Simulation summary

With r2SCAN + Boltzmann transport with electron-phonon scattering, we obtain for A15 Mo3Ga [Pm-3n] (remark: this method missed its lab check on Hall coefficients for a constant mean free path) an ordinary low-field Hall coefficient RH at 295 K (negative for electrons) of -0.537 ×10⁻¹⁰ m³/C and a phonon-limited μH(295 K) of 2.1 cm2/V·s.
With r2SCAN + spin-orbit coupling + Boltzmann transport with a constant mean free path, we obtain for NbPdSi [Pnma] (r2SCAN-optimized geometry with lattice parameters b < a < c) (remark: the same calculation in r2SCAN missed its lab check) an ordinary low-field Hall coefficient RH for B ∥ a at 295 K (negative for electrons) of -2.44 ×10⁻¹⁰ m³/C, an ordinary low-field Hall coefficient RH for B ∥ b at 295 K (negative for electrons) of -4.01 ×10⁻¹⁰ m³/C, a normal Hall coefficient at 295 K in a weak magnetic field parallel to c (negative for n-type conduction) of -2.75 ×10⁻¹⁰ m³/C and a directional mean of the ordinary Hall coefficient for ωcτ ≪ 1 at 295 K (RH < 0 for electrons) of -3.07 ×10⁻¹⁰ m³/C.
With HSE06 + Boltzmann transport with a constant relaxation time, we obtain for NbReSi [Ima2] (structure optimized with r2SCAN, axes chosen so that b > a > c) (remark: the same calculation in r2SCAN missed its lab check on Hall coefficients for a constant mean free path; the mean Hall coefficient's sign depends on the scattering that is assumed) an ordinary low-field Hall coefficient RH for B ∥ a at 295 K (negative for electrons) of 8.90 ×10⁻¹⁰ m³/C, an ordinary low-field Hall coefficient RH for B ∥ b at 295 K (negative for electrons) of -15.3 ×10⁻¹⁰ m³/C, a normal Hall coefficient at 295 K in a weak magnetic field parallel to c (negative for n-type conduction) of 3.73 ×10⁻¹⁰ m³/C and a directional mean of the ordinary Hall coefficient for ωcτ ≪ 1 at 295 K (RH < 0 for electrons) of -0.877 ×10⁻¹⁰ m³/C.
With PBEsol + Boltzmann transport with a constant relaxation time, we obtain for LuPdAl [P-62m] (cell and coordinates from the r²SCAN meta-GGA) (remark: the same calculation in r2SCAN missed its lab check on Hall coefficients for a constant mean free path; so anisotropic that a polycrystal's value can lie far from the mean) an ordinary low-field Hall coefficient RH for B ∥ a at 295 K (negative for electrons) of 2.69 ×10⁻¹⁰ m³/C, a normal Hall coefficient at 295 K in a weak magnetic field parallel to c (negative for n-type conduction) of 2.01 ×10⁻¹⁰ m³/C and a directional mean of the ordinary Hall coefficient for ωcτ ≪ 1 at 295 K (RH < 0 for electrons) of 2.46 ×10⁻¹⁰ m³/C.
With HSE06 + Boltzmann transport with a constant mean free path, we obtain for anti-CdI2-type dititanium monoxide [P-3m1] (cell and coordinates from the r²SCAN meta-GGA) (remark: the same calculation in r2SCAN missed its lab check; a component's sign depends on the scattering that is assumed) an ordinary low-field Hall coefficient RH for B ∥ a at 295 K (negative for electrons) of -3.85 ×10⁻¹⁰ m³/C, a normal Hall coefficient at 295 K in a weak magnetic field parallel to c (negative for n-type conduction) of 0.330 ×10⁻¹⁰ m³/C and a directional mean of the ordinary Hall coefficient for ωcτ ≪ 1 at 295 K (RH < 0 for electrons) of -2.46 ×10⁻¹⁰ m³/C.
With LAK + Boltzmann transport with a constant mean free path, we obtain for BaSn3 [P63/mmc] (cell and coordinates from the r²SCAN meta-GGA) (remark: the same calculation in r2SCAN missed its lab check; so anisotropic that a polycrystal's value can lie far from the mean) an ordinary low-field Hall coefficient RH for B ∥ a at 295 K (negative for electrons) of -1.74 ×10⁻¹⁰ m³/C, a normal Hall coefficient at 295 K in a weak magnetic field parallel to c (negative for n-type conduction) of -12.2 ×10⁻¹⁰ m³/C and a directional mean of the ordinary Hall coefficient for ωcτ ≪ 1 at 295 K (RH < 0 for electrons) of -5.23 ×10⁻¹⁰ m³/C.
With HSE06 + Boltzmann transport with a constant relaxation time, we obtain for ZrTi2O [Cmmm] (structure optimized with r2SCAN, axes chosen so that b > a > c) (remark: the same calculation in r2SCAN missed its lab check on Hall coefficients for a constant mean free path; the mean Hall coefficient's sign depends on the scattering that is assumed) an ordinary low-field Hall coefficient RH for B ∥ a at 295 K (negative for electrons) of -2.41 ×10⁻¹⁰ m³/C, an ordinary low-field Hall coefficient RH for B ∥ b at 295 K (negative for electrons) of 5.28 ×10⁻¹⁰ m³/C, a normal Hall coefficient at 295 K in a weak magnetic field parallel to c (negative for n-type conduction) of -1.12 ×10⁻¹⁰ m³/C and a directional mean of the ordinary Hall coefficient for ωcτ ≪ 1 at 295 K (RH < 0 for electrons) of 0.585 ×10⁻¹⁰ m³/C.
Calculations on LaPtAl [Pnma] (r2SCAN-optimized geometry with lattice parameters b < a < c) with PBEsol + Boltzmann transport with a constant mean free path (remark: the same calculation in r2SCAN missed its lab check; the mean Hall coefficient's sign depends on the scattering that is assumed) yield an ordinary low-field Hall coefficient RH for B ∥ a at 295 K (negative for electrons) of -2.71 ×10⁻¹⁰ m³/C, an ordinary low-field Hall coefficient RH for B ∥ b at 295 K (negative for electrons) of -11.1 ×10⁻¹⁰ m³/C, a normal Hall coefficient at 295 K in a weak magnetic field parallel to c (negative for n-type conduction) of -0.061 ×10⁻¹⁰ m³/C and a directional mean of the ordinary Hall coefficient for ωcτ ≪ 1 at 295 K (RH < 0 for electrons) of -4.64 ×10⁻¹⁰ m³/C.
Calculations on La3Pd4Zn4 [Immm] (relaxed using the r2SCAN functional, a the shortest axis and c the longest) with PBEsol + Boltzmann transport with a constant relaxation time (remark: the same calculation in r2SCAN missed its lab check on Hall coefficients for a constant mean free path) yield an ordinary low-field Hall coefficient RH for B ∥ a at 295 K (negative for electrons) of -2.12 ×10⁻¹⁰ m³/C, an ordinary low-field Hall coefficient RH for B ∥ b at 295 K (negative for electrons) of -0.106 ×10⁻¹⁰ m³/C, a normal Hall coefficient at 295 K in a weak magnetic field parallel to c (negative for n-type conduction) of -0.899 ×10⁻¹⁰ m³/C and a directional mean of the ordinary Hall coefficient for ωcτ ≪ 1 at 295 K (RH < 0 for electrons) of -1.04 ×10⁻¹⁰ m³/C.
With r2SCAN + Boltzmann transport with a constant relaxation time, we obtain for nisbite (nickel diantimonide) (structure optimized with r2SCAN, axes chosen so that b > a > c) (remark: this method missed its lab check on Hall coefficients for a constant mean free path; the mean Hall coefficient's sign depends on the scattering that is assumed) an ordinary low-field Hall coefficient RH for B ∥ a at 295 K (negative for electrons) of 1.73 ×10⁻¹⁰ m³/C, an ordinary low-field Hall coefficient RH for B ∥ b at 295 K (negative for electrons) of 2.88 ×10⁻¹⁰ m³/C, a normal Hall coefficient at 295 K in a weak magnetic field parallel to c (negative for n-type conduction) of -0.381 ×10⁻¹⁰ m³/C and a directional mean of the ordinary Hall coefficient for ωcτ ≪ 1 at 295 K (RH < 0 for electrons) of 1.41 ×10⁻¹⁰ m³/C.
With r2SCAN + spin-orbit coupling + Boltzmann transport with a constant mean free path, we obtain for Li2CuAs [P63/mmc] (cell and coordinates from the r²SCAN meta-GGA) (remark: the same calculation in r2SCAN missed its lab check; so anisotropic that a polycrystal's value can lie far from the mean) an ordinary low-field Hall coefficient RH for B ∥ a at 295 K (negative for electrons) of -35.0 ×10⁻¹⁰ m³/C, a normal Hall coefficient at 295 K in a weak magnetic field parallel to c (negative for n-type conduction) of 54.5 ×10⁻¹⁰ m³/C and a directional mean of the ordinary Hall coefficient for ωcτ ≪ 1 at 295 K (RH < 0 for electrons) of -5.18 ×10⁻¹⁰ m³/C.
With r2SCAN + spin-orbit coupling + Boltzmann transport with a constant relaxation time, we obtain for CaPtIn2 [Cmcm] (r2SCAN structure, axes a < c < b) (remark: the same calculation in r2SCAN missed its lab check on Hall coefficients for a constant mean free path) an ordinary low-field Hall coefficient RH for B ∥ a at 295 K (negative for electrons) of 0.480 ×10⁻¹⁰ m³/C, an ordinary low-field Hall coefficient RH for B ∥ b at 295 K (negative for electrons) of 2.49 ×10⁻¹⁰ m³/C, a normal Hall coefficient at 295 K in a weak magnetic field parallel to c (negative for n-type conduction) of -0.571 ×10⁻¹⁰ m³/C and a directional mean of the ordinary Hall coefficient for ωcτ ≪ 1 at 295 K (RH < 0 for electrons) of 0.801 ×10⁻¹⁰ m³/C.
With HSE06 + Boltzmann transport with a constant relaxation time, we obtain for Hf2Ni2Sn [P42/mnm] (cell and coordinates from the r²SCAN meta-GGA) (remark: the same calculation in r2SCAN missed its lab check on Hall coefficients for a constant mean free path; the mean Hall coefficient's sign depends on the scattering that is assumed) an ordinary low-field Hall coefficient RH for B ∥ a at 295 K (negative for electrons) of 5.59 ×10⁻¹⁰ m³/C, a normal Hall coefficient at 295 K in a weak magnetic field parallel to c (negative for n-type conduction) of 28.5 ×10⁻¹⁰ m³/C and a directional mean of the ordinary Hall coefficient for ωcτ ≪ 1 at 295 K (RH < 0 for electrons) of 13.2 ×10⁻¹⁰ m³/C.
With r2SCAN + Boltzmann transport with a constant relaxation time, we obtain for SrNi2P4 [Fddd] (relaxed using the r2SCAN functional, a the shortest axis and c the longest) (remark: this method missed its lab check on Hall coefficients for a constant mean free path) an ordinary low-field Hall coefficient RH for B ∥ a at 295 K (negative for electrons) of 0.929 ×10⁻¹⁰ m³/C, an ordinary low-field Hall coefficient RH for B ∥ b at 295 K (negative for electrons) of -5.36 ×10⁻¹⁰ m³/C, a normal Hall coefficient at 295 K in a weak magnetic field parallel to c (negative for n-type conduction) of 4.48 ×10⁻¹⁰ m³/C and a directional mean of the ordinary Hall coefficient for ωcτ ≪ 1 at 295 K (RH < 0 for electrons) of 0.019 ×10⁻¹⁰ m³/C.
Calculations on Sr10Al4Si6O [Immm] (r2SCAN structure, axes a < b < c) with r2SCAN + Boltzmann transport with a constant mean free path (remark: this method missed its lab check; the mean Hall coefficient's sign depends on the scattering that is assumed; so anisotropic that a polycrystal's value can lie far from the mean; numerically unsure, as it hardly conducts in one direction) yield an ordinary low-field Hall coefficient RH for B ∥ a at 295 K (negative for electrons) of 435 ×10⁻¹⁰ m³/C, an ordinary low-field Hall coefficient RH for B ∥ b at 295 K (negative for electrons) of 2.30 ×10⁻¹⁰ m³/C, a normal Hall coefficient at 295 K in a weak magnetic field parallel to c (negative for n-type conduction) of 10.4 ×10⁻¹⁰ m³/C and a directional mean of the ordinary Hall coefficient for ωcτ ≪ 1 at 295 K (RH < 0 for electrons) of 149 ×10⁻¹⁰ m³/C.
With r2SCAN + Boltzmann transport with a constant mean free path, we obtain for CsCl-type MgAg (cell and coordinates from the r²SCAN meta-GGA) (remark: this method missed its lab check) an ordinary low-field Hall coefficient RH at 295 K (negative for electrons) of 0.557 ×10⁻¹⁰ m³/C.
With PBEsol + Boltzmann transport with a constant relaxation time, we obtain for Sc3Rh5B2 [P4/mbm] (cell and coordinates from the r²SCAN meta-GGA) (remark: the same calculation in r2SCAN missed its lab check on Hall coefficients for a constant mean free path; so anisotropic that a polycrystal's value can lie far from the mean) an ordinary low-field Hall coefficient RH for B ∥ a at 295 K (negative for electrons) of 4.19 ×10⁻¹⁰ m³/C, a normal Hall coefficient at 295 K in a weak magnetic field parallel to c (negative for n-type conduction) of 19.5 ×10⁻¹⁰ m³/C and a directional mean of the ordinary Hall coefficient for ωcτ ≪ 1 at 295 K (RH < 0 for electrons) of 9.30 ×10⁻¹⁰ m³/C.
With HSE06 + Boltzmann transport with a constant mean free path, we obtain for Ni2Ga [P63/mmc] (cell and coordinates from the r²SCAN meta-GGA) (remark: the same calculation in r2SCAN missed its lab check; the lattice has imaginary phonons at 295 K in one or more functionals; a component's sign depends on the scattering that is assumed; so anisotropic that a polycrystal's value can lie far from the mean) an ordinary low-field Hall coefficient RH for B ∥ a at 295 K (negative for electrons) of 0.025 ×10⁻¹⁰ m³/C, a normal Hall coefficient at 295 K in a weak magnetic field parallel to c (negative for n-type conduction) of 0.851 ×10⁻¹⁰ m³/C and a directional mean of the ordinary Hall coefficient for ωcτ ≪ 1 at 295 K (RH < 0 for electrons) of 0.301 ×10⁻¹⁰ m³/C.
With LAK + Boltzmann transport with a constant mean free path, we obtain for LuPd2Sn [Fm-3m] (r2SCAN structure) (remark: the same calculation in r2SCAN missed its lab check) an ordinary low-field Hall coefficient RH at 295 K (negative for electrons) of 3.48 ×10⁻¹⁰ m³/C.
With LAK + Boltzmann transport with a constant mean free path, we obtain for L12 CuAu3 (cell and coordinates from the r²SCAN meta-GGA) (remark: the same calculation in r2SCAN missed its lab check) an ordinary low-field Hall coefficient RH at 295 K (negative for electrons) of -0.699 ×10⁻¹⁰ m³/C.
Calculations on MnP-type PdSn (r2SCAN-optimized geometry with lattice parameters b < a < c) with r2SCAN + spin-orbit coupling + Boltzmann transport with a constant relaxation time (remark: the same calculation in r2SCAN missed its lab check on Hall coefficients for a constant mean free path; a component's sign depends on the scattering that is assumed) yield an ordinary low-field Hall coefficient RH for B ∥ a at 295 K (negative for electrons) of 0.011 ×10⁻¹⁰ m³/C, an ordinary low-field Hall coefficient RH for B ∥ b at 295 K (negative for electrons) of -3.80 ×10⁻¹⁰ m³/C, a normal Hall coefficient at 295 K in a weak magnetic field parallel to c (negative for n-type conduction) of 0.193 ×10⁻¹⁰ m³/C and a directional mean of the ordinary Hall coefficient for ωcτ ≪ 1 at 295 K (RH < 0 for electrons) of -1.20 ×10⁻¹⁰ m³/C.
Calculations on tetratin triphosphide (Sn4P3) [R-3m] (cell and coordinates from the r²SCAN meta-GGA) with PBEsol + Boltzmann transport with a constant relaxation time (remark: the same calculation in r2SCAN missed its lab check on Hall coefficients for a constant mean free path; the mean Hall coefficient's sign depends on the scattering that is assumed) yield an ordinary low-field Hall coefficient RH for B ∥ a at 295 K (negative for electrons) of -2.13 ×10⁻¹⁰ m³/C, a normal Hall coefficient at 295 K in a weak magnetic field parallel to c (negative for n-type conduction) of -3.50 ×10⁻¹⁰ m³/C and a directional mean of the ordinary Hall coefficient for ωcτ ≪ 1 at 295 K (RH < 0 for electrons) of -2.58 ×10⁻¹⁰ m³/C.
Calculations on NaTl-type LiGa (cell and coordinates from the r²SCAN meta-GGA) with PBEsol + Boltzmann transport with a constant relaxation time (remark: the same calculation in r2SCAN missed its lab check on Hall coefficients for a constant mean free path; may not be converged) yield an ordinary low-field Hall coefficient RH at 295 K (negative for electrons) of 32.4 ×10⁻¹⁰ m³/C.
Calculations on LaRe2Si2 [Imma] (relaxed using the r2SCAN functional, a the shortest axis and c the longest) with r2SCAN + Boltzmann transport with a constant mean free path (remark: this method missed its lab check; a component's sign depends on the scattering that is assumed; the bands' parts of the mean Hall coefficient nearly cancel, so unequal scattering could change even its sign; so anisotropic that a polycrystal's value can lie far from the mean) yield an ordinary low-field Hall coefficient RH for B ∥ a at 295 K (negative for electrons) of -1.60 ×10⁻¹⁰ m³/C, an ordinary low-field Hall coefficient RH for B ∥ b at 295 K (negative for electrons) of 1.18 ×10⁻¹⁰ m³/C, a normal Hall coefficient at 295 K in a weak magnetic field parallel to c (negative for n-type conduction) of 0.233 ×10⁻¹⁰ m³/C and a directional mean of the ordinary Hall coefficient for ωcτ ≪ 1 at 295 K (RH < 0 for electrons) of -0.064 ×10⁻¹⁰ m³/C.